Computed values

LiNpCl$_6$ (R-3)
functional: r²SCAN+rVV10
hole effective mass in the ab plane: 4.6 m₀

ZrMoGa (Imma)
functional: r2SCAN meta-GGA
mean Zr Bader volume: 15.8 Å3
mean Mo Bader volume: 19.6 Å3
mean Ga Bader volume: 17.3 Å3

Cr$_4$As$_3$P (Pmm2)
functional: r2SCAN meta-GGA
volume: 16.2 Å³ per atom

BaAgCuCl$_5$ (C2/c)
functional: r²SCAN+rVV10
computed band-gap energy: 0.00 eV

CdBi2 (I4/mmm)
functional: r²SCAN+rVV10
lightness (L*): 88
redness (a*): -3
color parameter b*: 14
CIELAB chroma C*: 14

Mn2CoPtN (P4/mmm)
functional: r2SCAN meta-GGA
mean atoms-in-molecules (AIM) charge on Mn: 1.11 e
mean atoms-in-molecules (AIM) charge on Co: 0.59 e
mean atoms-in-molecules (AIM) charge on Pt: -1.30 e
mean atoms-in-molecules (AIM) charge on N: -1.51 e

MgV$_2$Rh$_3$ (P4/mmm)
functional: r2SCAN meta-GGA
nearest-neighbour V–Rh distance: 2.55 Å
nearest-neighbour Mg–Rh distance: 2.75 Å

3R-TaSe$_2$
functional: r²SCAN+rVV10
G-modulus: 29.8 GPa
elastic modulus: 73.8 GPa
Poisson ratio (ν): 0.24
density: 8.40 g/cm^3
bulk modulus −V(∂P/∂V): 36.1 GPa
elastic anisotropy (universal index): 4.5
measured: density 8.6 g/cm³ (3R); TaSe2 (phase not stated): bulk modulus 44 GPa

HfMn (Pm-3m)
functional: r2SCAN meta-GGA
Hf 5d orbital occupancy per atom: 3.2
Hf 5d-band center vs. E$_F$ (occupied states): -2.04 eV
Mn 3d orbital occupancy per atom: 5.7
Mn 3d-band center vs. E$_F$ (occupied states): -2.51 eV

C$_5$H$_{10}$N$_2$O (Cc)
functional: HSE06 hybrid DFT
computed E$_g$ (direct): 5.81 eV
computed energy gap including spin-orbit interaction: 5.53 eV

GaGeBr$_5$ (Cc)
functional: r²SCAN+rVV10
electron effective mass along [10−1]: 0.40 m₀
electron mass parallel to the b-axis: 2.0 m₀
electron effective mass at 7° from [101]: 4.4 m₀

LaPtGaAl$_2$ (I4mm)
functional: r2SCAN meta-GGA
mean atoms-in-molecules (AIM) charge on La: 1.52 e
mean atoms-in-molecules (AIM) charge on Pt: -3.13 e
mean atoms-in-molecules (AIM) charge on Ga: -1.27 e
mean atoms-in-molecules (AIM) charge on Al: 1.44 e